First-principles data

1. amorphous In-Zn oxide (In:Zn = 1:3), Zn atom (bonded to 4 O; 3.68 Å from the defect) at an O vacancy (charge +2; the missing O was bonded to 3 In and 1 Zn; nearest metals Zn at 1.7 Å, In at 2.6 Å, In at 2.7 Å, In at 2.8 Å and Zn at 3.2 Å): r²SCAN (remark: not checked against measurements; a learned potential made the glass; includes a lasting rearrangement of the glass; without the cell's charged background, about 0.2 eV higher per unit of positive charge; with the core hole its sign may differ) initial-state Zn 1s binding-energy shift (relative to its element's mean in the defect-free film) 0.09 eV, initial-state Zn 1s binding-energy shift (relative to the same atom without the defect) 0.04 eV
2. clean (110) facet of W, reaction [C5H4N]* + Ru(EtCp)2 → EtCp* + [C5H4N]Ru(EtCp)* (Ru(EtCp)2 = bis(ethylcyclopentadienyl)ruthenium) at a full inhibitor layer of pyridine (bound by pyridine → C5H4N* + ½ H2; 4.7 per nm²), less one molecule per cell,, 1.48 nm² surface unit cell, gas-phase pressure of 10 Pa: transition-state theory on rev-vdW-DF2//r²SCAN+rVV10 (remark: not checked against measurements; from a constrained structure, not a true saddle; the final products' energy is unknown; with estimated vibrations) log10 of the net rate per site in s⁻¹, ignoring competing reactions (150 °C) -30.3, log10 of the net rate per site in s⁻¹, ignoring competing reactions (250 °C) -24.9, log10 of the net rate per site in s⁻¹, ignoring competing reactions (350 °C) -21.1
3. Pb2ZrTiO6 (space group R3m), Sn on Ti's site, with the pure elements as reservoirs: rev-vdW-DF2 with HSE06 band edges (remark: not checked against measurements) formation energy with Fermi level in mid gap 4.46 eV, most stable charge with Fermi level in mid gap 0.00 e
4. tantalum arsenide (space group I41md), self-supporting film (orientation (001), thickness 1.17 nm), 8 atomic layers thick, inequivalent surfaces, Ta termination on top: PBEsol on rescaled r²SCAN geometries (remark: this method missed its lab check on elements' work functions) work function (mean of the top and bottom faces) 4.63 eV
5. gas-phase bond fission of GaH2Cl yielding GaH2 + Cl: PBE0-D3(BJ)//ωB97X-D3(BJ) (remark: not checked against measurements) bond dissociation energy at 0 K 4.51 eV
6. amorphous Al2O3 surface with an OH density of 7.2 nm⁻², reaction [C6H6N]* + Mo(PhEt)2 → [C6H6N]Mo(PhEt)* + PhEt (Mo(PhEt)2 = bis(ethylbenzene)molybdenum) at a full inhibitor layer of aniline (bound by aniline + OH* → C6H6N* + H2O; 4.5 per nm²), 1.11 nm² surface unit cell, gas-phase pressure of 10 Pa: transition-state theory on HSE06-D3(BJ)//r²SCAN+rVV10 (remark: not checked against measurements; crowded by its periodic images; from a constrained structure, not a true saddle; one patch of a glass that a learned potential made; the slab has a lower form; with estimated vibrations) Arrhenius activation energy of the reaction from the adsorbed state (250 °C) 4.47 eV, log10 of the rate constant of the reaction from the adsorbed state in s⁻¹ (250 °C) -30.9
7. organosilicate glass (SiCOH) with CH3/Si = 2/3 (Si27C18O45H54 model), reaction Si-CH3 + H2O → Si-OH + CH4 of one molecule with one Si-CH3 bond, for one representative 1.84 Å Si–C bond, attacked Si coordinated by 3 O and 1 C, leaving C by 3 H and 1 Si, at 110°, 111° and 111° to the breaking bond: r²SCAN on r²SCAN+rVV10 geometries (remark: not checked against measurements; the glass is a bond-switching model) energy of the molecule beside the bond before it reacts (relative to the free gas and the empty glass) -0.26 eV
8. O-site N dopant in amorphous InGaZnO (In/Ga/Zn = 3/2/1): DD-PBE0 (remark: a learned potential made the glass; not checked against measurements, and a related check on crystals missed; a single hole may be bound too weakly) standard deviation over sites of the transition level (+1/0) 0.36 eV, standard deviation over sites of the transition level (0/-1) 0.32 eV, standard deviation over sites of the transition level above valence band (+1/0) 0.35 eV, standard deviation over sites of the transition level above valence band (0/-1) 0.34 eV
9. tetragonal MoSi2(112) slab with one atom of its terminating Si plane replaced by N, optimized geometry has N off its nominal site: RPBE on rescaled rev-vdW-DF2 geometries (remark: the same calculation in rev-vdW-DF2 missed its lab check on pure metals) substitution energy (N taken from gaseous NH3 minus 3/2 H2, Si returned to solid Si) 2.13 eV, segregation energy (from the like site 4.4 Å deep, negative if this site is favored) -2.21 eV
10. RuAl (space group Pm-3m), step along [010] on the Al-ended (100) surface, unreconstructed, one layer high, from the vicinal (401) surface with terraces 11.9 Å wide, second lowest-energy edge termination in PBEsol at midway chemical potentials, whose least coordinated atom is Al with 8 neighbours, with 0.5 fewer Al atoms per period than the crystal and its terraces would have, for the Al atom with 8 neighbours within 3.09 Å: GGA-PBEsol outward displacement from the bulk site (normal to the vicinal surface) -0.15 Å, mean change in its bond lengths from the bulk -2.3 %
11. wurtzite AlN (space group P63mc), C on N's site next to a vacancy of N, charge +3, spin 1/2, about Cs symmetry, nucleus: Al with 2 N at 1.80 Å and 1 C at 1.89 Å, 1.89 Å from the atom with the most spin: HSE quadrupole coupling eQVzz/h of ²⁷Al 32.4 MHz, field-gradient asymmetry η 0.06, net spin on the atom (in its Voronoi cell) -0.004 electrons, net s spin on the atom (in its PAW sphere) -0.005 electrons, net p spin on the atom (in its PAW sphere) -0.006 electrons, net d spin on the atom (in its PAW sphere) 0.007 electrons
12. gas-phase EI fragmentation pathway IrI(CO) + e⁻ → [IrI]⁺ + CO + 2e⁻: PBE0-D3(BJ)//ωB97X-D3(BJ) (remark: not checked against measurements; a ground state's spin is unsure) thermochemical threshold energy at 0 K 11.17 eV
13. the gas-phase oxidative addition IrCp(CO) + NH3 → IrH(NH2)Cp(CO): PBE0-D3(BJ) on a saddle from the learned potential OrbMol-v2 (remark: not checked against measurements; DFT didn't confirm this saddle; strong spin-orbit coupling is left out) transition-state electronic energy relative to the separated reactants (triplet path) 147.7 kJ/mol
14. CoAl (space group Pm-3m), randomly placed Co vacancies, 6.1 per 100 lattice sites, or 12% of the Co sites: GGA-PBEsol typical distance from Co to the nearest Co 2.78 Å, typical distance from Co to the nearest Al 2.42 Å, typical distance from Al to the nearest Al 2.75 Å
15. InGaZnO4 with an amorphous structure, O atom (neighbours Ga at 1.80 Å (which has 4 O), Ga at 1.90 Å (5 O), Zn at 1.93 Å (4 O); 3.62 Å from the defect) at an O vacancy holding one H (charge -1; as H on metal; the missing O was bonded to 2 In, 1 Ga and 1 Zn; nearest metals In at 2.1 Å, Ga at 2.1 Å, Zn at 2.2 Å, In at 2.3 Å and Zn at 3.3 Å): r²SCAN (remark: not checked against measurements; a learned potential made the glass; it may ionize in a larger cell; metals trap two of the electrons, and in HSE06 such forms are almost never as stable as charge +1; without the cell's charged background, about 0.2 eV higher per unit of positive charge; with the core hole its sign may differ) initial-state O 1s binding-energy shift (relative to its element's mean in the defect-free film) -0.39 eV, initial-state O 1s binding-energy shift (relative to the same atom without the defect) -0.33 eV
16. OH-terminated amorphous HfO2 (6.7 OH nm⁻²), Xe atom (no bond to the surface) of reacted XeF2 (split into Xe (with no bond to the surface) and 2 × F (on Hf)), adsorbed at a surface density of 0.84 × 10¹⁴ per cm²: PBEsol ΔSCF on r²SCAN+rVV10 geometries (remark: its lab check passed, but had no case like this; one small patch, and a learned potential made the glass; other products may be lower) core-level Xe 3d5/2 binding energy (from the vacuum level of the adsorbate-free surface, calibrated to one measured line) 674.58 eV
17. reaction chain-C6* → CCCC* + C2* on Ru/Si-terminated CsCl-type RuSi(110), chain-C6: a chain of bare carbon atoms: rev-vdW-DF2 (remark: not checked against measurements; the surface itself rearranges) reaction energy (each species adsorbed separately) 0.89 eV
18. 4H-silicon carbide, (B_C–O_i) defect complex, polytype 4H, defect charge -1, C position with 4-fold Si coordination at 1.89 Å: r²SCAN Bader charge of C (mean over 3 atoms 3.1 Å from the defect's centre) -2.75 e, Bader charge of C (mean over 2 atoms 3.4 Å from the defect's centre) -2.77 e, Bader charge of C (one atom 3.5 Å from the defect's centre) -2.72 e, Bader charge of Si (one atom 4.2 Å from the defect's centre) 2.77 e
19. a-MoO3 surface (4.1 OH nm⁻²) representing the native oxide of molybdenum, (cyclopentadienyl)trimethoxohafnium adsorbed, 1.46 nm² surface unit cell: rev-vdW-DF2//r²SCAN+rVV10 (remark: not checked against measurements; includes a rearrangement of the surface; one patch of a glass that a learned potential made) molecular adsorption energy (negative if bound) -1.76 eV
20. β-silicon nitride, (O_N–V_N) defect complex, charge state 0, on the N site with 3 Si neighbors at 1.73 Å and the N site with 3 Si neighbors at 1.73–1.74 Å: r²SCAN (remark: such values missed their lab check; the frozen core may make Si's shifts 10 to 20% too large) initial-state Si 2p binding-energy shift from the perfect crystal (one atom 1.3 Å from the defect's centre) -0.32 eV, initial-state Si 2p binding-energy shift from the perfect crystal (one atom 1.9 Å from the defect's centre) -0.07 eV, initial-state Si 2p binding-energy shift from the perfect crystal (mean over 2 atoms 2.6 Å from the defect's centre) 0.26 eV, initial-state Si 2p binding-energy shift from the perfect crystal (one atom 3.3 Å from the defect's centre) -0.70 eV
21. cyclo[C(CHC)CHCHCHCH]* → cyclo[C(CHC)CCHCHCH]* + H* on Ir(111): harmonic transition-state theory on rev-vdW-DF2 (remark: this method missed its lab check on barriers) log10 of the forward rate constant in s⁻¹ (200 °C) 2.8, log10 of the forward rate constant in s⁻¹ (300 °C) 4.6, log10 of the forward rate constant in s⁻¹ (400 °C) 5.9, log10 of the backward rate constant in s⁻¹ (300 °C, per site at unit coverages) 8.0
22. hydrogenated amorphous silicon-carbon alloy (a-SiC:H) with 42 at.% H (model composition Si40C44H60), one He atom, most stable location in one simulation box, center-to-nearest-atom distance in undisturbed glass: 2.12 Å, shortest contact: He···H 2.13 Å: rev-vdW-DF2 on r²SCAN+rVV10 geometries (remark: not checked against measurements; the glass is a bond-switching model) solution energy (from the free gas, negative if bound) 0.03 eV
23. zinc-blende GaAs (space group F-43m), K on Ga's site: HSE (remark: spin-orbit coupling matters here, and is left out; a charge may not be stable) transition level above valence band (-1/-2) 0.73 eV, transition level below conduction band (-1/-2) 0.62 eV
24. HfO2/SiO2 on Si(001) (model 2), O atom (bonded to 5 Hf at 2.11 to 2.82 Å; 3.6 Å into the amorphous HfO2 from the SiO2/HfO2 interface nearest the channel's lower face) in a stack: PBEsol ΔSCF on HSE06 geometries (remark: atoms' shifts narrowly missed their lab check; one small model of the interface; includes this model's interface dipole) core-level O 1s binding-energy shift (relative to the mean line inside the amorphous SiO2 on the channel's upper face) -2.20 eV, initial-state part of the O 1s shift (relative to the mean line inside the amorphous SiO2 on the channel's upper face) -0.73 eV, final-state (screening) part of the O 1s shift (relative to the mean line inside the amorphous SiO2 on the channel's upper face) -1.47 eV